Simulation summary

With HSE06 with spin-orbit coupling, we obtain for pyrite-type osmium diselenide a HSE06+SOC band gap of 0.34 eV and a signed inversion gap at the HSE06 level (positive if normal, negative if inverted) of 0.34 eV. With HSE06 with spin-orbit coupling, we obtain for Na2MgPb (P63/mmc) a HSE06+SOC band gap of 0.00 eV and a signed inversion gap at the HSE06 level (positive if normal, negative if inverted) of -0.84 eV.